First-principles data

| crystal | space group | system | theory | remark | result |
|---|---|---|---|---|---|
| wurtzite GaN | P63mc | In on Ga's site next to Li on Ga's site, charge -2, Cs symmetry, local vibrational mode: the 6th highest of 9, mostly of atoms other than the defect's Li, in a phonon gap | r2SCAN | its lab check passed, but had no case like this | Δω_harm (⁷Li → ⁶Li at the defect) 1.0 cm-1 |
| Al-terminated NiAl(100) with an adsorbed O atom | - | - | r2SCAN+rVV10//rev-vdW-DF2 | the same calculation in rev-vdW-DF2 missed its lab check | energy of formation from H2O(g) and H2(g) -1.84 eV |
| H-terminated Si(110) (one H per surface Si atom) | - | etch step (*Si)(*SiH)2SiBr + Br2(g) → (*Si)(*SiH)SiBr2 + *SiHBr (Br2 breaking the Si-Si chain bond), supercell cross-section 1.25 nm² | r2SCAN+rVV10 | its k-points omit Γ, so the gap may be too wide | slab HOMO energy vs. vacuum before the reaction step -5.47 eV; slab LUMO energy vs. vacuum before the reaction step -3.39 eV |
| m-hafnium dioxide | - | W–Sn defect pair (W_Hf–Sn_Hf), charge -2, spin 1, about C1 symmetry, nucleus: O with 2 Hf at 2.05 to 2.09 Å and 1 W at 2.08 Å, 2.08 Å from the atom with the most spin | r2SCAN on HSE06 geometries | in a test radical the isotropic part was over 25% off the all-electron value | ¹⁷O A_iso -2.25 MHz; electron–nuclear dipolar coupling constant T for ¹⁷O (A∥ = A_iso + 2T) -2.63 MHz |
| GeSe2 glass | - | reaction Ge-Se + NH3 → Ge-NH2 + H-Se of one molecule with one Ge-Se bond, at one 2.4 Å bond picked for a low product, with the attacked Ge bonded to 4 Se, and the leaving Se to 1 Se and 1 Ge at an angle of 108° to the bond, in the product | r2SCAN+rVV10 | a learned potential made the glass | net Bader charge of the germanium atom under attack 1.30 e; AIM charge on the departing selenium atom 0.10 e; AIM charge on the nitrogen atom from the reactant molecule -1.34 e; Bader charge of the transferred hydrogen -0.04 e |
| the reaction Ir(MeCp)(cod)* → Ir(cyclo[CCH2CH2CHCHCH2CH2CH])(MeCp)* + H* on Ir(211) precovered with 5.5 H per nm² | - | 1.82 nm² cell, cod: 1,5-cyclooctadiene | RPBE//rev-vdW-DF2 | the barrier may be far too high, as the path may not begin at the reactant's lowest pose; any barrier to entering the layer is left out | apparent activation energy relative to the gas-phase reactant 1.12 eV |
| non-crystalline Ga-Zn oxide of metal composition Ga:Zn = 1:2 | - | Ga atom (bonded to 5 O; 3.73 Å from the defect) at interstitial H (charge -1; as H on metal; nearest metals Zn at 1.6 Å, Ga at 2.9 Å, Zn at 3.0 Å, Zn at 3.2 Å and Ga at 3.4 Å) | r2SCAN | such values missed their lab check; a learned potential made the glass; usually not the lowest form at this charge | nuclear quadrupole coupling constant C_Q of ⁷¹Ga 20.2 MHz; EFG tensor asymmetry 0.63 |
| BN | F-43m | interstitial H, net spin 0 μB at charge +1 and 1 μB at charge 0 | HSE06 | such values missed their lab check | PL band width W(0 K) for electron capture by the +1 state 0.66 eV; photoluminescence linewidth at 0 K for recombination of a valence-band hole with the defect in charge state 0 0.58 eV |
| (101)-oriented alpha-cristobalite SiO2 with a silanol number of 4.9 OH/nm2 (all single silanols) | - | reaction O-H* + TiCp(NMe2)3 → O-Ti(C5H5)(NMe2)2* + HNMe2 (first ligand exchange), slab area 1.63 nm² per cell | RPBE//r2SCAN+rVV10 | not checked against measurements | E(pre-reaction complex) − E(surface) − E(gas-phase reactant) 0.21 eV; reaction energy with reactants and products at infinite separation -0.68 eV; reaction energy at the best site found, after byproduct desorption and relative to the separated reactants -0.63 eV; reaction energy from isolated reactants to adsorbed products (before desorption) 0.66 eV |
| F-covered monoclinic ZrO2(-111), 18.0 F atoms/nm² | - | reaction Zr(PMe3)* + 4 F* → Zr vacancy + ZrF4(PMe3)(g) at a top Zr atom (originally bonded to 6 F; already out on the surface, 6.4 Å from its lattice site), with surface reconstruction, 1.33 nm² surface cell | ωB97M-V//r2SCAN+rVV10 | not checked against measurements; a state may be metastable; the surface has many rebuilt forms, and lower ones may exist; the surface is metastable, as it has a lower form | energy cost of releasing the etch product from the surface into the gas phase 3.34 eV |
| corundum (aluminium oxide) | - | Si–C defect pair (Si_Al–C_Al), charge -1, C1 symmetry, local vibrational mode: the 3rd highest of 5 | PBEsol at r2SCAN's lattice | its lab check passed, but had no case like this | harmonic frequency 990 cm-1 |
| F transport along the (20-21)/[1-210] symmetric tilt grain boundary in hexagonal close-packed Ru | - | - | r2SCAN | this method missed its lab check | ΔE_seg (reference: most stable solute site in bulk Ru, negative = segregation favored) -1.66 eV |